{"compound": "1T-TiSSe", "space_group": "P3m1", "method": "rev-vdW-DF2", "density of states N(E) averaged over approximately EF ± 0.2 eV [states/eV per atom]": 0.233, "avg. Fermi velocity vF [10⁵ m/s]": 3.504, "Voigt–Reuss–Hill shear modulus [GPa]": 27.06, "isotropic Young's modulus in the Voigt–Reuss–Hill (VRH) scheme [GPa]": 65.73, "C11 [GPa]": 121.1, "C12 [GPa]": 26.25}
{"compound": "W₂MoGe₂Si₄", "space_group": "Cm, #8", "system": "uniaxial [010] strain of -4.5%, laterally clamped", "method": "rev-vdW-DF2", "density of states N(E) averaged over approximately EF ± 0.2 eV [states/eV per atom]": 0.182}
{"compound": "PbSnBi2", "space_group": "P3m1", "system": "+1.5% biaxial strain in the (0001) plane", "method": "PW91", "density of states N(E) averaged over approximately EF ± 0.2 eV [states/eV per atom]": 0.290}
{"compound": "K₂AgGaH₆", "space_group": "Fm-3m, #225", "system": "under an applied pressure of 9 GPa", "method": "DFT (PBEsol)", "density of states N(E) averaged over approximately EF ± 0.2 eV [states/eV per atom]": 0.088}
{"compound": "gamma-titanium monohydride", "space_group": "P4₂/mmc, #131", "system": "under an applied pressure of 7.5 GPa", "method": "DFT (PBE)", "density of states N(E) averaged over approximately EF ± 0.2 eV [states/eV per atom]": 0.564, "avg. Fermi velocity vF [10⁵ m/s]": 2.537}
{"compound": "Ag₃Cu₃In₂", "space_group": "Pmm2, #25", "method": "TPSS", "density of states N(E) averaged over approximately EF ± 0.2 eV [states/eV per atom]": 0.296}
{"compound": "hexagonal close-packed lutecium", "method": "DFT (PBE)", "density of states N(E) averaged over approximately EF ± 0.2 eV [states/eV per atom]": 1.740, "avg. Fermi velocity vF [10⁵ m/s]": 2.928}
{"compound": "rock salt zirconium(III) nitride", "space_group": "Fm-3m, #225", "method": "revPBE+SOC", "density of states N(E) averaged over approximately EF ± 0.2 eV [states/eV per atom]": 0.342, "avg. Fermi velocity vF [10⁵ m/s]": 9.930}